Ta-Mo-Ir-Rh compound TaMoIrRh in Pmmm, no. 47 by PET-OMat-S (machine-learned potential) → formation enthalpy -0.42 eV atom⁻¹
Gd-In-Al compound GdInAl2 in P4/mmm, no. 123 by PBEsol → total magnetic moment per atom 1.74 Bohr magnetons per atom
yttrium bismuth oxide (YBiO4) in C2/c, no. 15 by HLE17 → computed VBM–CBM gap 1.27 eV
trigonal BaSi2 in P-3m1 by HSE06 → computed VBM–CBM gap 0.00 eV [experiment: BaSi2 (phase not stated): band gap = 1.3 eV (approximate value)]
Zr-Rh-Fe compound Zr4RhFe in I422, no. 97 by HSE06 (remark: doubtful: it includes the strain energy of another functional's geometry) → formation enthalpy -0.18 eV atom⁻¹
Ru-Al compound Ru2Al3 in I4/mmm, no. 139 by LDA → computed VBM–CBM gap 0.00 eV
Cr-Fe-Ir compound CrFeIr6 in Pmma, no. 51, 2/2 SL by SevenNet-0 (machine-learned potential) (remark: not the ground state) → Voigt–Reuss–Hill shear modulus 88.10 GPa, Young's modulus (Voigt–Reuss–Hill average) 241.9 GPa, Poisson's ratio νH in the Hill approximation 0.373, longitudinal acoustic velocity (polycrystalline average) 4.793 km/s, transverse wave speed cT in a polycrystalline solid 2.160 km/s, elastic Debye temperature θD 301.9 K
barium lanthanum oxide (BaLa2O2) in I4/mmm, no. 139 by r2SCAN → unit cell dimension a 4.185 Å, unit cell dimension c 19.83 Å, theoretical density 4.276 g/cm3, mean nearest-neighbour distance 2.744 Å, mean interatomic distance between lanthanum and its 4 nearest neighbouring atoms 2.384 Å